Calculated properties

DFT (r2SCAN) predicts that a Sb substitutional on Se (SbSe) in CuIn5S4Se4 (P-42m, tetragonal) (1 in every 8 substituted) has an a-axis lattice constant of 5.717 angstrom, a unit cell dimension c of 11.46 angstrom, an avg. dopant–NN distance (3 neighbors) of 2.778 angstrom and a relative change in volume per atom of 1.109 %.